First-principles data

## WC [P63mc]
DFT-PBE results
density of states within about 0.2 eV of the Fermi level: 0.251 states/eV per atom
mean Fermi velocity: 3.509 10⁵ m/s

## (110) MnPtAs surface [F4̄3m], 4.2 Å thick
DFT-PBE results
work function: 4.41 eV

## MoSeTe [P3̄m1], atomically thin sheet, 1-layer
PBE+D3(BJ) results
calculated band gap: 1.36 eV

## InAlO₃ [R3c]
DFT (LDA) results
hole mass (harmonic mean over directions): 2.681 m_e

## CSi₇ [Amm2], neutral Si antisite on the C site (Si_C), calculated in a cell of 32 atoms
DFT (LDA) results
density of states within about 0.4 eV of the Fermi level: 0.081 states/eV per atom

## (001) rock-salt HfN surface, 11.3 Å thick
DFT-PBE results
work function: 2.24 eV
experiment: HfN (Fm-3m): work function = 3.7 eV

## (112̄0) FePd surface [R3̄m], 5.4 Å thick
DFT-PBEsol results
density of states within about 0.2 eV of the Fermi level: 0.869 states/eV per atom
spin polarisation near the Fermi level: -74.44 %
largest spin moment on one atom: 3.153 μB

## (110) NiSi₂ surface [Fm3̄m], 7.7 Å thick
DFT-PBE results
mean distance to the nearest neighbour: 2.334 Å
distance between the film's outermost nuclei: 5.753 Å
shortest distance between two atoms: 2.295 Å